First-principles data

Within LDA + Kubo-Greenwood on PBEsol geometries, random substitution of iridium by tungsten in Ir in No. 225 (5.8 per 100 lattice sites, atoms at rest, averaged over directions) (remark: spin-orbit coupling, which is left out, would probably raise it) is found to have a ρ_res of 12.6 μΩ-cm and a residual electrical resistivity normalized by defect concentration of 2.2 μΩ cm per % of sites.